Computed values

Formula & Symmetry & Method & Result \\
\hline
trigonal ZnHfN$_{2}$ & P3m1 & the study of doping limits (r2SCAN, against HSE06's band edges) & n-type pinning energy below the CBM 1.11 eV; p-type doping limit above the VBM 1.19 eV; min(n-type doping limit below CBM, p-type doping limit above VBM) 1.11 eV \\
cubic RhSbSe & P2$_{1}$3 & the study of doping limits (r2SCAN+rVV10, against HSE06's band edges) & n-type pinning energy below the CBM -0.74 eV; p-type doping limit above the VBM -0.19 eV; max(n-type doping limit below CBM, p-type doping limit above VBM) -0.19 eV \\